First-principles data

CoAl$_3$ (Cmcm, #63) by HSE06 => volume 13.4 Å³/atom
ZrTa3O6 (R-3) by r²SCAN+D3(BJ)-ATM => relative permittivity ε$_r$ (electronic contribution, averaged over directions) 6.207, polarization-averaged long-wavelength refractive index 2.491
PbHgSnS$_3$ (P3m1, #156) by PBEsol => calculated density 7.459 g/cc, average nearest-neighbor distance 2.821 Å, cell length a 4.059 Å, lattice parameter c 9.714 Å, mean distance d$_{avg}$ of the 6 nearest atoms from the Hg site 2.774 Å
MnCo (Pmma), at 2 GPa by PET-OMAD-S (machine-learned potential) => lowest Γ-point phonon frequency excluding acoustic modes (imaginary reported as negative) 168.1 cm⁻¹
Nb$_2$W (P$\bar{3}$m1, #164) by TM => volume 17.0 Å³/atom
corundum-type diiridium trioxide by r2SCAN (remark: doubtful) => electron effective mass m* 2.78 m₀
TlLiCd$_3$O$_4$ (Cm, #8) by HSE06 => calculated smallest valence-to-conduction band gap at the same k-point 2.258 eV
ordered Cs$_{0.5}$Rb$_{2.5}$AuBr$_2$ (C2/m, #12), -0.5% biaxial strain in the (001) plane by GW (G0W0@r²SCAN) => calculated E$_{gap}$ 5.51 eV
CsRbTeF$_6$ (P3, #143), -1% biaxial strain in the (0001) plane by PBEsol (remark: without LO-TO splitting) => top zone-centre optical mode 506 cm⁻¹
MgZrCuZn (F-43m) by HISS => elastic stiffness coefficient c$_{44}$ 75.55 GPa, Poisson's ratio ν$_H$ in the Hill approximation 0.253, isotropic aggregate V$_P$ 5.348 km/s, transverse sound velocity v$_t$ of the polycrystalline aggregate 3.074 km/s, Debye temperature from elastic constants 396.5 K
PbHgSe2 (R3m) by LDA => volume 30.6 Å³/atom
SrMg$_2$As$_2$ (P$\bar{3}$m1, #164) by LAK => calculated E$_{gap}$ 1.95 eV
AgPbBr$_3$ (Pm, #6), +2.4% biaxial strain in the (001) plane, other dimensions held by PBEsol (remark: without LO-TO splitting) => top zone-centre optical mode 150 cm⁻¹
InSiTe$_3$ (P$\bar{3}$1m, #162), -2.4% uniaxial strain along [1-100] by DD-r²SCANH => calculated E$_{gap}$ 1.08 eV
Li$_2$HfWO$_6$ (R$\bar{3}$, #148) by PBEsol => formation energy -2.63 eV/atom
ScPO$_3$ (R3m, #160) by HSE06 => calculated E$_{gap}$ 5.08 eV
ordered Sr$_{0.5}$Ba$_{0.5}$Br (R$\bar{3}$m, #166), on the lattice of SrCaBr2 by r2SCAN (remark: without LO-TO splitting) => top zone-centre optical mode 164 cm⁻¹
La$_2$CoSn (R3m, #160) by LDA => volume 24.3 Å³/atom
BeSn$_2$ZnTe$_4$ (C2/m, #12) by PET-MAD-S 1.6 (machine-learned potential) => volume 26.4 Å³/atom
Ti$_4$Mg$_3$ (P6/mmm, #191) by PBEsol => formation energy 0.33 eV/atom
Sc3In3Ga2N8 (P2/m) by r2SCAN (remark: doubtful) => harmonic mean of the directional hole effective masses 0.494 m₀
In$_2$AlBAs$_4$ (Amm2, #38), at 3 GPa by r2SCAN => maximum first-shell B–neighbour separation r$_{max}$ 2.281 Å, (V − V$_0$)/V$_0$ -3.821 %
Ba2CN2Br2 (C2/m), -1% biaxial strain in the (001) plane by PET-MAD-S 1.6+D3(BJ) (machine-learned potential) => total energy per atom referenced to zero strain 0.782 meV/atom, mean biaxial stress (tension positive) -0.462 GPa
TaCu (P4/mmm, #123) by PET-OMat-S (machine-learned potential) => volume 15.1 Å³/atom
Cd$_5$ZnSe$_3$STe$_2$ (Cm, #8) by PBEsol => incompressibility 50 GPa
Ag$_2$ZnSnSe$_3$S (Cm, #8) by PBEsol => lowest Γ-point phonon frequency excluding acoustic modes (imaginary reported as negative) 34.23 cm⁻¹
HgBe$_5$S$_3$Se$_3$ (P3m1, #156) by PET-OMat-S+D3(BJ) (machine-learned potential) => elastic stiffness coefficient c$_{44}$ 40.92 GPa, Poisson's ratio ν$_H$ in the Hill approximation 0.257, isotropic aggregate V$_P$ 5.461 km/s, transverse sound velocity v$_t$ of the polycrystalline aggregate 3.123 km/s, Debye temperature from elastic constants 401.7 K
Ge4SSe3 (R-3m) by PET-MAD-S 1.6 (machine-learned potential) => isotropic shear modulus μ (Hill approximation) 36.54 GPa, Young's modulus (Voigt–Reuss–Hill average) 90.44 GPa, elastic stiffness coefficient c$_{11}$ 104.2 GPa, elastic stiffness coefficient c$_{12}$ 26.31 GPa, elastic stiffness coefficient c$_{13}$ 42.56 GPa, elastic stiffness coefficient c$_{33}$ 85.67 GPa
B$_4$PAsSb$_2$ (R3m, #160) by PET-OMAD-S+D3(BJ) (machine-learned potential) => formation energy 0.16 eV/atom
CaBiTe$_3$ (C2/m, #12) by PBEsol (remark: doubtful) => static dielectric constant ε$_0$ 23.8
Mg$_3$Zn$_3$GeS$_8$ (C2/m, #12) by r2SCAN => avg. 1NN shell distance (S site) 2.541 Å
Hf$_3$Se$_5$Te (R3, #146) by rVV10 (remark: doubtful: the gap is so narrow that the bands may be inverted) => electron effective mass m* 0.44 m₀